DFT results

Within r²SCAN, the V_Mo^0 defect (site 3 of 4) in molybdenum trioxide (MoO3) (space group P1, #1) (simulation box of 32 atoms) is found to have a total spin magnetic moment of the cell of 4 μ_B and a largest local magnetic moment (spin contribution) of 1.199 μ_B. MgRhZr (space group Pnma, #62) was studied in HSE06, where its calculated band gap equals 0.0 eV. Within TM, the Hf_Nb defect in lithium niobate (LiNbO3) (space group Pm, #6) (site fraction 1/6) is found to have a total spin magnetic moment of the cell of 1 μ_B and a largest local magnetic moment (spin contribution) of 0.606 μ_B. Within PBEsol, Pd substituting for Ag in Ti2Ag (space group I4/mmm) (1 in 9) is found to have an energy of substitution of -1.0 eV. The Li_Ag defect in Ag2CdS4Sn (space group Pmn2_1, #31) (site fraction 1/8) was studied in vdW-DF2 (remark: doubtful: it includes the strain energy of another functional's geometry), where its energy of substitution equals -2.4 eV. Within PBEsol, Rh substituting for Mg in zinc-blende MgSe (space group F-43m) (6.25% Rh) is found to have a total spin magnetic moment of the cell of 3 μ_B and a largest local magnetic moment (spin contribution) of 1.585 μ_B. Within r²SCAN, the V_O^0 defect (site 2 of 2) in Mg2O6SbSc (space group R3, #146) (simulation box of 40 atoms) is found to have an average outward relaxation of the first-neighbor shell around the defect of 0.057 angstrom and a greatest distance moved by any host atom of 0.237 angstrom. A neutral Ti-on-Te antisite (site 6 of 7) in Zr3TiSeTe7 (space group P3m1) (36-atom cell, from the pure elements) was studied in HSE06+D3(BJ) (remark: doubtful: it includes the strain energy of another functional's geometry), where its formation energy E_f equals 4.6 eV. Within r2SCAN+rVV10, the V_Sn^0 defect in MnSe4Sn (space group C2/m, #12) (simulation box of 36 atoms) is found to have a spin polarisation near the Fermi level of 27.67 % and a largest local magnetic moment (spin contribution) of 3.446 μ_B. AgS4ScTi (space group Imma, #74) was studied in B3LYP, where its calculated largest energy gap near the Fermi level equals 1.169 eV and its calculated energy gap between occupied and unoccupied states equals 1.169 eV. Within HSE06, the V_Al^0 defect in ordered YSc0.5Al0.5N2 (space group I-4, #82) (simulation box of 40 atoms) is found to have a calculated largest energy gap near the Fermi level of 2.066 eV, a calculated energy gap between occupied and unoccupied states of 0.565 eV, a total spin magnetic moment of the cell of 3 μ_B and a largest local magnetic moment (spin contribution) of 0.559 μ_B. Within r²SCAN, GeTiV(100) (space group P4/nmm, #129) (10.6 Å thick film) is found to have a nearest-neighbor distance averaged over all atoms of 2.543 angstrom, a height difference between the highest and lowest nuclei in the film of 9.175 angstrom and a shortest nearest-neighbor distance of 2.461 angstrom.